{"compound": "hexagonal Ag2PtZn", "space_group": "P-6m2, No. 187", "method": "PBEsol", "θD from the mean sound velocity [K]": 263.5}
{"compound": "AgAlSnTe4", "space_group": "I-4", "method": "PBEsol", "θD from the mean sound velocity [K]": 170.1}